Calculated properties

HSE06 ΔSCF on r2SCAN+rVV10 geometries predicts that a surface O atom (bonded to H and Al, and to Si of the adsorbate; 0.1 Å below the adsorbate-free surface's top heavy atom) beside intact adsorbed SiH3Cl on Al2O3 (amorphous, 7.2 surface OH per nm²) (coverage 0.90 per nm²) (remark: its lab check passed, but had no case like this; one small patch, and a learned potential made the glass; the surface is metastable, as it has a lower form; a bond of the surface opens) has a binding energy Eb of the oxygen 1s level with respect to the vacuum level of the surface without adsorbates (calibrated to one measured line) of 538.10 eV and an O 1s chemical shift referenced to the substrate's own O 1s line of 2.11 eV. HSE06 ΔSCF on r2SCAN+rVV10 geometries predicts that a surface O atom (bonded to H and Hf, and to Zr of the adsorbate; level with the adsorbate-free surface's top heavy atom; one of 2 alike) beside reacted Zr(NMe2)4 (turned into C8H25N4Zr (with H from the slab, on Hf and O)) on HfO2 (amorphous, 6.7 surface OH per nm²) (coverage 0.84 per nm²) (remark: its lab check passed, but had no case like this; one small patch, and a learned potential made the glass; other products may be lower) has a binding energy Eb of the oxygen 1s level with respect to the vacuum level of the surface without adsorbates (calibrated to one measured line) of 536.29 eV and an O 1s chemical shift referenced to the substrate's own O 1s line of 1.94 eV.